Computed values

Calculations on GaAlAsP (space group I2$_1$2$_1$2$_1$) with PET-OMAD-S (machine-learned potential) yield an atomic volume of 21.5 A^3/atom.

With PET-OMat-S (machine-learned potential), we obtain for GaAlN2 (space group P3m1) (-1.2% biaxial strain in the (0001) plane) an atomic volume of 11.0 A^3/atom.

Calculations on TaTiSi$_2$ (space group P2$_1$/m) with DFT (PBE) yield an atomic volume of 15.1 A^3/atom.

With PET-OMAD-S (machine-learned potential), we obtain for Cd$_4$SeTe$_3$ (space group P3m1) an atomic volume of 32.7 A^3/atom.